formula, case, method, remark, result
[Pb(SO₄)(H₂O)₃](aq) + H₂O ⇌ [Pb(SO₄)(OH)(H₂O)₃]⁻(aq) + H⁺(aq), "ligand, in any protonation state: sulfate", r2SCAN-D4/SMD//B3LYP-D4 with 12 explicit outer waters, the same calculation in ωB97M-V/SMD missed its lab check; the method's mean absolute error on like measurements is 2.6 log units, negative base-10 logarithm of the acid dissociation constant at 25 °C 6.2
the aqueous equilibrium [B(C2H4NO2)(OH)2] + H2O ⇌ [B(C2H4NO2)(OH)3]⁻ + H⁺, "ligand, in any protonation state: glycinate", DLPNO-CCSD(T)/CBS//B3LYP-D4 plus ωB97M-V/SMD solvation with no outer waters and a literature proton hydration energy, the same calculation in ωB97M-V/SMD missed its lab check; the method's mean absolute error on like measurements is 4.4 log units, negative base-10 logarithm of the acid dissociation constant at 25 °C 13.3
[Ru(C₂H₈N₂)(H₂O)₄]²⁺(aq) ⇌ [Ru(C₂H₈N₂)(OH)(H₂O)₃]⁺(aq) + H⁺(aq), "ligand, in any protonation state: ethylenediamine", ωB97M-V/SMD//B3LYP-D4 with 12 explicit outer waters plus a DLPNO-CCSD(T) correction found without them, the same calculation in ωB97M-V/SMD missed its lab check; the method's mean absolute error on like measurements is 1.9 log units, negative base-10 logarithm of the acid dissociation constant at 25 °C 9.2
the aqueous equilibrium [Mn(C2H4NO2)(H2O)4]⁺ ⇌ [Mn(C2H4NO2)(OH)(H2O)3] + H⁺, "ligand, in any protonation state: glycinate", ωB97M-V/SMD//B3LYP-D4 with 12 explicit outer waters, this method missed its lab check; the method's mean absolute error on like measurements is 1.6 log units, negative base-10 logarithm of the acid dissociation constant at 25 °C 9.6; ΔrG° at 25 °C 54.6 kJ mol⁻¹
protolytic equilibrium [WO(H₂PO₄)₂(OH)₂(H₂O)] ⇌ [WO₂(H₂PO₄)₂(OH)(H₂O)]⁻ + H⁺ in aqueous medium, "ligand, in any protonation state: phosphate", ωB97M-V/C-PCM//B3LYP-D4 with no outer waters and a literature proton hydration energy, the same calculation in ωB97M-V/SMD missed its lab check, negative base-10 logarithm of the acid dissociation constant at 25 °C -9.1
aqueous deprotonation step [Au(C₃H₃O₄)(OH)]⁻ → [Au(C₃H₂O₄)(OH)]²⁻ + H⁺, "ligand, in any protonation state: malonate", ωB97M-V/SMD//B3LYP-D4 with 12 explicit outer waters plus a DLPNO-CCSD(T) correction found without them, the same calculation in ωB97M-V/SMD missed its lab check; the method's mean absolute error on like measurements is 1.9 log units, negative base-10 logarithm of the acid dissociation constant at 25 °C 3.2
acid dissociation [Sn(C₆H₄O₂)(H₂O)₂] ⇌ [Sn(C₆H₄O₂)(OH)]⁻ + H₂O + H⁺ in aqueous solution, "ligand, in any protonation state: catecholate", DLPNO-CCSD(T)/CBS//B3LYP-D4 plus ωB97M-V/SMD solvation with no outer waters and a literature proton hydration energy, the same calculation in ωB97M-V/SMD missed its lab check; the method's mean absolute error on like measurements is 4.4 log units, negative base-10 logarithm of the acid dissociation constant at 25 °C 5.3
the aqueous equilibrium [Zr(C2H5NO2)(OH)2(H2O)4]²⁺ ⇌ [Zr(C2H4NO2)(OH)2(H2O)3]⁺ + H2O + H⁺, "ligand, in any protonation state: glycinate", PBE0-D3(BJ)/SMD//B3LYP-D4 with no outer waters and a literature proton hydration energy, the same calculation in ωB97M-V/SMD missed its lab check; the method's mean absolute error on like measurements is 4.1 log units, negative base-10 logarithm of the acid dissociation constant at 25 °C -1.1